Computed values

GGA-PBEsol gives Rh4As4Te3Se (space group #146) (remark: doubtful) a direction-averaged optical dielectric constant of 24.43 and a direction-averaged n(0) of 4.942.
GGA-PBEsol predicts that MgCu2SiS2Se2 (space group #42) (remark: doubtful) has a direction-averaged optical dielectric constant of 7.636 and a direction-averaged n(0) of 2.763.
GGA-PBEsol gives the cesium rubidium calcium hydride CsRbCa2H6 (space group #225) a direction-averaged optical dielectric constant of 3.493, a direction-averaged n(0) of 1.869 and a birefringence (n_e − n_o) of 0.000.
r²SCAN predicts that Ca4Pb6As6O24BrCl (space group #147) has a direction-averaged optical dielectric constant of 3.939, a direction-averaged n(0) of 1.985 and a birefringence (n_e − n_o) of 0.028.